formula; system; functional; remark; apparent activation energy relative to the separated reactants [eV]
hydroxylated monoclinic HfO2(-111) slab with a terminal OH density of 2.3 nm⁻² and a bridging OH density of 2.3 nm⁻²; "reaction [C4H9S]* + HfCl4 → Cl* + [C4H9S]HfCl3* at a full inhibitor layer of butanethiol (bound by BuSH + OH* → C4H9S* + H2O; 3.8 per nm²), 1.31 nm² cell"; HSE06-D3(BJ)//r2SCAN+rVV10; "not checked against measurements; the top may be a constrained point on the way into the layer; the top of the way in, as none of the reaction's own was located"; -0.53